Simulation summary

According to harmonic transition-state theory on rev-vdW-DF2, the reaction CH2NH* → CH2* + NH* on Al-terminated RuAl(100) (remark: this method missed its lab check on barriers) has a log₁₀ of the forward rate constant k$_f$ (s⁻¹) at 200 °C of -0.2, a log₁₀ of the forward rate constant k$_f$ (s⁻¹) at 300 °C of 2.3, a log₁₀ of the forward rate constant k$_f$ (s⁻¹) at 400 °C of 4.0, a 300 °C reverse rate constant per site at unit coverages, log10(k/s⁻¹) of 2.7 and a log10 of the reactive sticking coefficient at 300 °C of -0.6.
According to harmonic transition-state theory on optB88-vdW//rev-vdW-DF2, C$_2$H$_2$* dissociation to 2 CH* on the Si termination of NbSi$_2$(10-12) (remark: the same calculation in rev-vdW-DF2 missed its lab check on barriers) has a log₁₀ of the forward rate constant k$_f$ (s⁻¹) at 200 °C of 5.2, a log₁₀ of the forward rate constant k$_f$ (s⁻¹) at 300 °C of 6.7, a log₁₀ of the forward rate constant k$_f$ (s⁻¹) at 400 °C of 7.7, a 300 °C reverse rate constant per site at unit coverages, log10(k/s⁻¹) of 2.7 and a log10 of the reactive sticking coefficient at 300 °C of 0.0.
At the harmonic transition-state theory on rev-vdW-DF2 level, the reaction SiClI* → SiI* + Cl* on Si-terminated tetragonal MoSi2(112) (remark: this method missed its lab check on barriers) shows a log₁₀ of the forward rate constant k$_f$ (s⁻¹) at 200 °C of 9.6, a log₁₀ of the forward rate constant k$_f$ (s⁻¹) at 300 °C of 10.1 and a log₁₀ of the forward rate constant k$_f$ (s⁻¹) at 400 °C of 10.4.
According to harmonic transition-state theory on RPBE//rev-vdW-DF2, the reaction CH2CH(C)O* + O* → CHCH(C)O* + OH* on Rh(211) has a 200 °C forward rate constant per site at unit coverages, log10(k/s⁻¹) of -4.3, a 300 °C forward rate constant per site at unit coverages, log10(k/s⁻¹) of -1.3, a 400 °C forward rate constant per site at unit coverages, log10(k/s⁻¹) of 0.9 and a 300 °C reverse rate constant per site at unit coverages, log10(k/s⁻¹) of 0.3.
According to harmonic transition-state theory on rev-vdW-DF2, the elementary step *SiOC(CF$_3$)(CHC(CF$_3$)(O)) → *hfac + *Si over Ir(211) (hfac: hexafluoroacetylacetonate) (remark: this method missed its lab check on barriers) has a log₁₀ of the forward rate constant k$_f$ (s⁻¹) at 200 °C of 0.9, a log₁₀ of the forward rate constant k$_f$ (s⁻¹) at 300 °C of 3.1, a log₁₀ of the forward rate constant k$_f$ (s⁻¹) at 400 °C of 4.7 and a 300 °C reverse rate constant per site at unit coverages, log10(k/s⁻¹) of 5.0.
At the harmonic transition-state theory on rev-vdW-DF2 level, the elementary step *Al(acac)Cl → *Al(acac) + *Cl on the Al/Sc termination of Al$_3$Sc(111) (acac: acetylacetonate) (remark: this method missed its lab check on barriers; an earlier saddle may be higher) shows a log₁₀ of the forward rate constant k$_f$ (s⁻¹) at 200 °C of 9.5, a log₁₀ of the forward rate constant k$_f$ (s⁻¹) at 300 °C of 10.1, a log₁₀ of the forward rate constant k$_f$ (s⁻¹) at 400 °C of 10.6 and a 300 °C reverse rate constant per site at unit coverages, log10(k/s⁻¹) of 10.7.
At the harmonic transition-state theory on rev-vdW-DF2 level, the reaction Ti(N(CH3)2)2Cl2* → Ti(CH3NCH2)(N(CH3)2)Cl2* + H* on N/Ti-terminated TiN(100) (remark: this method missed its lab check on barriers; the barrier may be too low, as DFT didn't follow the whole path) shows a log₁₀ of the forward rate constant k$_f$ (s⁻¹) at 200 °C of -2.7, a log₁₀ of the forward rate constant k$_f$ (s⁻¹) at 300 °C of 0.2, a log₁₀ of the forward rate constant k$_f$ (s⁻¹) at 400 °C of 2.3, a 300 °C reverse rate constant per site at unit coverages, log10(k/s⁻¹) of 7.4 and a log10 of the reactive sticking coefficient at 300 °C of 0.0.
At the harmonic transition-state theory on r2SCAN+rVV10//rev-vdW-DF2 level, the reaction Mo(N(CH3)2)4* → Mo(CH3NCH2)(N(CH3)2)3* + H* on Mo(110) precovered with 9.1 C per nm² (1.75 nm² cell) (remark: the same calculation in rev-vdW-DF2 missed its lab check on clean surfaces' barriers; the surface itself rearranges; the layer rearranges into a lower form than its reference; it may split as it lands; the layer has a lower arrangement that the search missed; counts from the reactant's rearranged layer; may include a further rebuilding of the surface) shows a log₁₀ of the forward rate constant k$_f$ (s⁻¹) at 200 °C of 4.7, a log₁₀ of the forward rate constant k$_f$ (s⁻¹) at 300 °C of 6.1 and a log₁₀ of the forward rate constant k$_f$ (s⁻¹) at 400 °C of 7.1.